First-principles data

compound, symmetry, method, result
UBiTe, P4/nmm, hybrid DFT (HSE06), density of states within about 0.2 eV of the Fermi level 0.227 states/eV per atom; spin polarisation near the Fermi level 49.69 %; largest spin moment on one atom 2.729 μB
La2Pd2PAsO2, P4mm, DFT (PBEsol), density of states within about 0.4 eV of the Fermi level 0.404 states/eV per atom